Within r²SCAN+rVV10, Ni₂CrSe₃ (space group Pmmn, No. 59) is found to have a largest atomic moment of 2.40 μB, a magnetisation of 0.00 T, a size of the spin polarisation at Fermi level of 0.00 % and a lead of parallel spins over the best other order of -13 meV per magnetic atom.
Tb3Fe2Si3 (space group Cmcm) was studied in r2SCAN, where its shear modulus equals 60 GPa and its Young's modulus equals 148 GPa.
In the lab, MgMoO4 (C2/m) shows a formation enthalpy of -1401.2 kJ/mol (298 K). Within the RPA on formation and cohesion (on r²SCAN's orbitals), wolframite-type magnesium molybdate is found to have a formation energy by the RPA of -2.39 eV per atom and a cohesive energy by the RPA of 5.31 eV per atom.
Within r²SCAN+U, CaTiP₂O₆ (space group P-1, No. 2) is found to have a largest atomic moment of 0.73 μB, a magnetisation of 0.00 T and a lead of parallel spins over the best other order of -5 meV per magnetic atom.